Simulation summary

Compound & Case & Functional & Remark & ¹¹⁵In nuclear quadrupole coupling constant (C_Q) [MHz] & EFG asymmetry parameter η \\
\hline
low-density amorphous structure of InGaZnO$_{4}$ at 5.53 grams per cubic centimetre & In atom (bonded to 5 O; to 6 O without the defect; 2.70 Å from the defect) at an O vacancy (charge 0; the missing O was bonded to 2 In and 1 Ga; nearest metals Ga at 1.8 Å, In at 1.8 Å, In at 2.7 Å, Ga at 2.9 Å and Zn at 3.3 Å) & r2SCAN meta-GGA & such values missed their lab check, which had only other elements; a learned potential made the glass & 237 & 0.49 \\